When the gas-phase ion-pair formation e⁻ + Mo(MeCp)(CO)2(NO) → Mo(MeCp)(CO)(NO)⁻ + CO⁺ + e⁻ is calculated with PBE0-D3(BJ)//ωB97X-D3(BJ) (remark: not checked against measurements), the thermochemical threshold energy at 0 K is 14.82 eV.